Computed values

We ran r2SCAN on Mg3Ag7In2 (#139) (elements: Ag and Mg) and found that its energy cost of the most favourable interchange of one silver atom and one magnesium atom is 0.13 eV.